DFT (PBEsol) run on RuB2 (ruthenium diboride) (space group Pmmn), Ru-site Al (Al_{Ru}), 1 out of 8 finished: average DOS within approximately ±0.4 eV of the Fermi level = 0.270 states/eV per atom
HSE06 hybrid DFT run on RhV (space group P4/mmm), Rh-site In (In_{Rh}), 1 out of 16 finished: average DOS within approximately ±0.4 eV of the Fermi level = 0.616 states/eV per atom
r2SCAN meta-GGA run on Ba2Fe3O8Y (space group P4/mmm), O-site Br (Br_{O}) (site 1 of 3), Br doping level: 12.5% (remark: not the ground state) finished: average DOS within approximately ±0.4 eV of the Fermi level = 0.128 states/eV per atom, spin polarization P close to the Fermi level = -71.47 %, total magnetization of the cell = 13.98 μB, max. atomic spin moment m_s = 3.835 μB
BEEF-vdW run on AlPd9V2 (space group P4/mmm) finished: average DOS within approximately ±0.4 eV of the Fermi level = 0.830 states/eV per atom, spin polarization P close to the Fermi level = 52.93 %, max. atomic spin moment m_s = 1.044 μB
HSE12 run on Zr2Pd9Cu (space group P4/mmm), neutral Cu-on-Pd antisite (site 2 of 4), 24-atom cell finished: average DOS within approximately ±0.4 eV of the Fermi level = 0.240 states/eV per atom
HSE06 hybrid DFT run on AlCr4V (space group F-43m), Cr-site Mn (Mn_{Cr}), 1 out of 16 finished: average DOS within approximately ±0.4 eV of the Fermi level = 0.343 states/eV per atom
DFT (PBEsol) run on Co7Ge (space group Pmm2), neutral Co vacancy (site 1 of 5), 32-atom cell finished: average DOS within approximately ±0.4 eV of the Fermi level = 1.152 states/eV per atom, spin polarization P close to the Fermi level = -54.34 %, total magnetization of the cell = 38.4 μB, max. atomic spin moment m_s = 1.652 μB
r2SCAN+SOC run on S8SnTi2W (space group C2/m) finished: average DOS within approximately ±0.4 eV of the Fermi level = 0.349 states/eV per atom
DFT (PBEsol) run on Al3Co2 (space group I4/mmm) finished: average DOS within approximately ±0.4 eV of the Fermi level = 0.445 states/eV per atom, spin polarization P close to the Fermi level = 1.35 %, max. atomic spin moment m_s = 0.571 μB
DFT (PBEsol) run on CoNi5 (space group Amm2), Ni-site Al (Al_{Ni}) (site 5 of 5), 1 out of 30 finished: average DOS within approximately ±0.4 eV of the Fermi level = 1.357 states/eV per atom, spin polarization P close to the Fermi level = -67.92 %, max. atomic spin moment m_s = 1.787 μB
r2SCAN meta-GGA run on Mn5Si3-type Si3Zr5 (space group P6_3/mcm), Zr-site Ir (Ir_{Zr}) (8-fold site), 1 out of 20 finished: average DOS within approximately ±0.4 eV of the Fermi level = 0.553 states/eV per atom
vdW-DF-cx run on Ag5Cu4 (space group I4/mmm), Cu-site Ni (Ni_{Cu}) (8-fold site), Ni doping level: 25% finished: average DOS within approximately ±0.4 eV of the Fermi level = 0.425 states/eV per atom
DFT (PBEsol) run on AuY2 (space group Pnma), Au-site Pd (Pd_{Au}), 1 out of 8 finished: average DOS within approximately ±0.4 eV of the Fermi level = 0.882 states/eV per atom
HSE06 hybrid DFT run on Al7Sr3Zn2 (space group C2/m), neutral Al monovacancy (V_{Al}) (7-fold site), 36 atoms per supercell finished: average DOS within approximately ±0.4 eV of the Fermi level = 0.326 states/eV per atom
HSE06 hybrid DFT run on Ir3Te2 (space group R32) finished: average DOS within approximately ±0.4 eV of the Fermi level = 0.502 states/eV per atom
DFT-LDA run on Al4In2N3P3 (space group P1) finished: average DOS within approximately ±0.4 eV of the Fermi level = 0.110 states/eV per atom
rVV10 run on Zr3Se2Te4 (space group P-3m1), Bi substituting for Zr (next to 6 Te), 1 in 12 finished: average DOS within approximately ±0.4 eV of the Fermi level = 0.343 states/eV per atom
r2SCAN meta-GGA run on Pt4S4Se3Te (space group P3m1) finished: average DOS within approximately ±0.4 eV of the Fermi level = 0.147 states/eV per atom
r2SCAN meta-GGA run on Y3NiCu2Al3 (space group P31m), neutral Cu interstitial, 27-atom cell finished: average DOS within approximately ±0.4 eV of the Fermi level = 0.584 states/eV per atom
DFT (PBEsol) run on Al4BaGaZn2 (space group Immm) finished: average DOS within approximately ±0.4 eV of the Fermi level = 0.287 states/eV per atom, enthalpy of mixing ΔH_mix from the Immm end members BaZn2Al5 and BaZn2Ga5 = 4.991 meV per atom
DFT (PBEsol) run on Cu2VS4, sheet finished: average DOS within approximately ±0.4 eV of the Fermi level = 0.642 states/eV per atom, spin polarization P close to the Fermi level = -13.18 %, max. atomic spin moment m_s = 0.130 μB
r2SCAN+rVV10 run on GaIrMnPt (space group I-4m2), neutral Ga monovacancy (V_{Ga}), 32 atoms per supercell finished: average DOS within approximately ±0.4 eV of the Fermi level = 0.354 states/eV per atom, total magnetization of the cell = 0.036 μB, max. atomic spin moment m_s = 3.964 μB
HSE06 hybrid DFT run on Al5Ti (space group Cmmm), neutral Al monovacancy (V_{Al}) (site 1 of 3), 36 atoms per supercell finished: average DOS within approximately ±0.4 eV of the Fermi level = 0.468 states/eV per atom
SG4 run on Ca2Ir3O8 (space group R-3m), Ca-site Ag (Ag_{Ca}), 1 out of 4 finished: average DOS within approximately ±0.4 eV of the Fermi level = 0.610 states/eV per atom